crystal; symmetry; case; theory; remark; result
amorphous InGaZnO_x (In/Ga/Zn molar ratio 2/3/1); -; "In atom (bonded to 5 O; 3.87 Å from the defect) at an O vacancy (charge +2; the missing O was bonded to 2 Ga and 1 Zn; nearest metals Ga at 1.7 Å, Ga at 2.3 Å, Zn at 2.5 Å, Ga at 3.4 Å and Zn at 3.7 Å)"; HSE06 on r2SCAN geometries; "such values missed their lab check, which had only other elements; a learned potential made the glass; includes a lasting rearrangement of the glass; the sign means little, as η is near 1"; quadrupole coupling C_Q of ¹¹⁵In -125 MHz
Ta(NtBu)(NEt2)3 adsorbed on bare rutile TiO2(110); -; coverage 0.65 per nm², intact; r2SCAN+rVV10; at best metastable, as a reacted form is lower in r2SCAN+rVV10; "shortest bond from adsorbate H to surface Ti 2.27 Å; largest change in Ta-N bond length on adsorption 0.045 Å; largest change in C-H bond length on adsorption 0.029 Å; largest change in C-N bond length on adsorption -0.018 Å"
β-trisilicon tetranitride; -; (V_{N}–Al_{Si}) defect complex, N site with 3 Si ligands, mean bond length 1.73 Å, net spin moment 1 μB when the charge is +1 and 0 μB when it is 0; HISS; "one charge is never the lowest (negative U); such values missed their lab check"; "vertical emission energy if radiative (electron capture at charge +1) 3.63 eV; vertical photoionization energy (hole release from charge +1) 3.00 eV"
O3 adsorbed on bare GaSb(110); -; coverage 0.63 per nm², reacted: split into 3 × O (on Ga and Sb), 2 O-O bonds opened; RPBE-D3//r2SCAN+rVV10; "the same calculation in r2SCAN+rVV10 missed its lab check; other products may be lower"; reactive adsorption energy from the gas (negative if exothermic) -6.61 eV
(101) surface of α-cristobalite SiO₂ with a single-silanol density of 4.9 nm⁻²; -; "F atom (in F4P; bonded to P; F-P 1.55 Å; one of 2 alike) of reacted PF5 (split into F4HOP (with OH from the slab, with no bond to the surface) and F (on Si)), surface coverage 0.61 nm⁻²"; HSE06 ΔSCF on r2SCAN+rVV10 geometries; "not checked against measurements; other products may be lower"; core-level F 1s binding-energy shift (relative to F bonded to P in gaseous PF5, a mean over 5 such atoms) -1.16 eV
CO on S's site in free-standing monolayer 1T-HfS2; -; -; r2SCAN+rVV10 + SOC; "the same atoms are lower as another defect; one charge is never the lowest in HSE06 (negative U); such values missed their lab check"; "transition level above valence band (+1/0) 0.48 eV; transition level below conduction band (+1/0) 1.08 eV; transition level relative to the vacuum level (+1/0) -6.16 eV"
interstitial Ti in amorphous Si₃N₄; -; most stable site in each amorphous cell, cell-averaged; DD-PBE0 on r2SCAN geometries; "not checked against measurements; a learned potential made the glass; the guest binds to a flaw of the glass in some cells; charge or spin leaves the guest in some cells; this method may prefer other sites"; "transition level above valence band (+3/+2) 2.06 eV; transition level above valence band (+2/+1) 2.08 eV"
magnesium and niobium co-doped HfO₂, antipolar orthorhombic phase (Pbca), at 6.25% and 12.5% of cation sites, respectively; -; no applied stress, one SQS realization with cell contents Hf₂₆Nb₄Mg₂O₆₄; r2SCAN+rVV10; -; "mean Bader charge of Nb 2.87 e; mean Bader charge of Hf 2.73 e; mean Bader charge of Mg 1.78 e; mean Bader charge of O -1.34 e"
bare RuO2(110); -; ordered monolayer of the carboxylic acid C9H18O2 (R-COOH → RCOO* + H*, R = octyl, H* on a surface anion), 3.4 molecules per nm², 2 per cell; optB88-vdW on rev-vdW-DF2 geometries; "not checked against measurements; r2SCAN+rVV10's magnetism here may be an artefact; noisy by about 0.05 eV"; work function of the uncoated surface 5.76 eV
amorphous InGaZnO4 (cooled at 3 K/ps); -; "O atom (bonded to 3 Ga; 2.52 Å from the defect) at an O vacancy with one H 4.4 Å away (charge +1; as H on metal; the missing O was bonded to 2 Ga and 1 Zn; the metals nearest to the vacant site are Ga at 1.8 Å, Ga at 2.0 Å, Zn at 2.7 Å, Zn at 2.9 Å and Zn at 3.2 Å)"; HSE06 on r2SCAN geometries; "such values missed their lab check; a learned potential made the glass"; quadrupole coupling C_Q of ¹⁷O 5.18 MHz
gas-phase ligand exchange MoCp2Cl2 + SiH3N(CH3)2 → Mo(N(CH3)2)Cp2Cl + SiH3Cl; -; -; transition-state theory with Eckart tunneling on ωB97M-V//ωB97X-D3(BJ); "not checked against measurements; part of the path wasn't followed, so the barrier may be higher"; "log10 of the reaction probability per collision (100 °C, high-pressure limit) -27.1; log10 of the reaction probability per collision (200 °C, high-pressure limit) -23.1; log10 of the reaction probability per collision (300 °C, high-pressure limit) -20.4; log10 of the reaction probability per collision (400 °C, high-pressure limit) -18.5"
clean β-Mo₂N-structure W₂N(001), tetragonal phase; -; ordered monolayer of the amine C12H27N (R-NH2 → RNH2*, R = dodecyl), 5.46 molecules per square nanometre, with 1 in the computational cell; r2SCAN+rVV10 on rev-vdW-DF2 geometries; not checked against measurements; work function of the uncoated surface 3.92 eV
vacant O site in amorphous In–W–Zn oxide (In:W:Zn = 3:1:2); -; per-site values, averaged; DD-PBE0; "a learned potential made the glass; not checked against measurements; single trapped electrons weren't searched, and may be lower in hybrids; at some sites another trap is over 1 eV lower"; transition level below conduction band (+2/0, with both charges kept at one site) 0.80 eV
monoclinic zirconium oxide; -; (Hᵢ–Ca_{Zr}) defect complex, charge -1, atom: O with 1 H at 0.99 Å, 2 Zr at 2.11 to 2.25 Å and 1 Ca at 2.31 Å, 1.0 Å from the defect; r2SCAN ΔSCF; such values missed their lab check; "core-level O 1s binding-energy shift (relative to the same site in the perfect crystal) 1.39 eV; core-level O 1s binding-energy shift (relative to the mean over O's sites in the perfect crystal) 1.17 eV; initial-state part of the O 1s shift (relative to the same site in the perfect crystal) 0.60 eV; final-state (screening) part of the O 1s shift (relative to the same site in the perfect crystal) 0.79 eV"
S substituting for Si at the (101) twin boundary in C54 TiSi2; -; 2.49 solute atoms per nm², with a the shortest axis and c the longest; r2SCAN + Landauer transport; "this method missed its lab check on pure metals' clean boundaries; the solute hardly binds there; the solute's site lies off the boundary plane; may not be converged"; "specific resistance added to the clean boundary's 0.406 fΩ m²; specific resistance 1.39 fΩ m²; mean electron reflection probability 47.2 %; Landauer conductance per area 0.3399 ×10¹⁵ S/m²"
(-111) surface of monoclinic HfO₂, hydroxylated with 2.3 terminal and 2.3 bridging OH per nm²; -; reaction O-H* + BBr3 → O-BBr2* + HBr (first ligand exchange), computational cell spanning 1.31 nm^2; r2SCAN+rVV10; the saddle covers only a later part of the step; "zero-point correction to the activation barrier (from the start of the path) -0.02 eV; zero-point correction to the transition-state energy (relative to the separated reactants) 0.02 eV"
GaAl3P4; P-43m; interstitial W, an ordered alloy; r2SCAN; "the spin is unsure; a lower state may be missing"; local moment on the W atom (charge +1, in its PAW sphere) 0.68 μB
amorphous Ga-Zn mixed oxide with a molar Ga-to-Zn ratio of 5:1; -; Ga atom (bonded to 4 O at 1.80 to 1.89 Å), quenched, defect-free, sample ID 6; HSE06 on r2SCAN geometries; "such values missed their lab check; a learned potential made the glass; the sign means little, as η is near 1"; quadrupole coupling C_Q of ⁷¹Ga -16.1 MHz
amorphous InGaZnO_x (In/Ga/Zn molar ratio 4/1/1); -; "In atom (bonded to 5 O; 1.79 Å from the defect) at an O vacancy with one H 3.5 Å away (charge -1; as H on metal; the missing O was bonded to 2 In and 1 Ga; the metals nearest to the vacant site are In at 1.7 Å, In at 1.8 Å, In at 2.1 Å, In at 3.0 Å and In at 3.6 Å)"; r2SCAN; "not checked against measurements; a learned potential made the glass; it may ionize in a larger cell; metals trap two of the electrons, and in HSE06 such forms are almost never as stable as charge +1; without the cell's charged background, about 0.2 eV higher per unit of positive charge; with the core hole its sign may differ"; "initial-state In 1s binding-energy shift (relative to its element's mean in the defect-free film) 0.24 eV; initial-state In 1s binding-energy shift (relative to the same atom without the defect) 0.39 eV"
gaseous NbBr3; -; name: niobium tribromide; binary-encounter-Bethe (BEB) theory on G0W0 levels//ωB97X-D3(BJ); not checked against measurements; "peak total electron-impact ionization cross section 17.9 Å²; electron energy at the peak of the ionization cross section 61 eV"
C; Fd-3m; Rh on C's site, charge 0, spin 1/2, about C3v symmetry, nucleus: C with 4 C at 1.52 to 1.55 Å, 5.44 Å from the atom with the most spin, mean of 3 alike; HSE06; -; "principal ¹³C hyperfine value (smallest in size) 9.78 MHz; principal ¹³C hyperfine value (middle in size) 9.92 MHz; principal ¹³C hyperfine value (largest in size) 13.2 MHz; core-polarization part of the isotropic ¹³C hyperfine coupling -0.86 MHz"
clean Cu(100); -; C atom (bonded to 3 C and Ru) of intact adsorbed Ru(EtCp)2, surface coverage 0.99 nm⁻²; RPBE ΔSCF on r2SCAN+rVV10 geometries; "its lab check passed, but had no case like this; partly dissociated, with a bond stretched by over 18%"; core-level C 1s binding energy (from the Fermi level, calibrated to one measured line) 284.87 eV
the aqueous equilibrium [Mg(C2H7O7P2)(H2O)4]⁺ ⇌ [Mg(C2H6O7P2)(H2O)4] + H⁺; -; ligand, in any protonation state: 1-hydroxyethane-1,1-diphosphonate; LC-ωPBE-D3(BJ)/SMD//B3LYP-D4 with no outer waters and a literature proton hydration energy; "the same calculation in ωB97M-V/SMD missed its lab check; the method's mean absolute error on like measurements is 4.1 log units"; pKa at 25 °C 0.8
orthorhombic intermetallic CaAg₂; Imma; (111) surface orientation, [1-10] transport direction, no grain boundaries, purely diffuse surface scattering; r2SCAN + a Boltzmann size-effect model; "not checked against measurements; its bulk resistivity comes from a calculation that missed its lab check"; "thin-film resistivity at 295 K (5 nm thick) 27.8 μΩ cm; thin-film resistivity at 295 K (10 nm thick) 18.8 μΩ cm; thin-film resistivity at 295 K (20 nm thick) 13.8 μΩ cm"